According to r²SCAN+rVV10, Pd5 Sc1 Te1 (space group P4/mmm) has a density of states within about 0.4 eV of the Fermi level of 0.357 states/eV per atom.